DFT results

| Compound | Space group | Theory | Density of states within about 0.4 eV of the Fermi level [states/eV per atom] |
|---|---|---|---|
| LuSc2Sn3O6 | C2/m, No. 12 | rVV10 | 0.123 |